Simulation summary

| Formula | Space group | Case | Method | Remark | Result |
|---|---|---|---|---|---|
| Li$_{4}$SrP$_{2}$ | R-3m | Sr$_\text{Li}$, multiplicity 6, Wyckoff letter c, fractional position 0, 0, 0.43 | DD-RSH-CAM | - | (+/0) charge transition level above the VBM 1.91 eV; donor ionization energy (+/0) 0.03 eV |
| kappa-aluminium oxide | - | Mg$_\text{Al}$, 4a (0.18, 0.66, 0.01) | r2SCAN with HSE06 band edges | further charges may be stable | 0–0 transition energy for electron capture starting from charge state 0 5.05 eV; lattice reorganization energy λ (e⁻ capture, initial q = 0) 1.45 eV; average phonon energy ⟨ħω⟩ for electron trapping at a defect of charge 0 75 meV; lower limit of the Huang-Rhys parameter for electron capture at q = 0 19.4; classical barrier height E$_{b}$ for radiationless electron capture at defect charge 0 2.23 eV; emission peak energy for radiative electron capture in charge state 0 3.60 eV |
| PtB2S4O16 | P-1 | (-111) surface, ending in O over BO | r2SCAN+rVV10 | - | out-of-plane displacement of outer oxygen atoms (positive away from the slab centre) -0.12 Å |
| ZnMnAl$_{4}$Se$_{8}$ | P-4 | (100) facet, Se termination above Se (out of 3 Se) and ZnAl$_{2}$, from the bulk band edges | hybrid DFT (HSE06) | - | electron affinity 4.1 eV |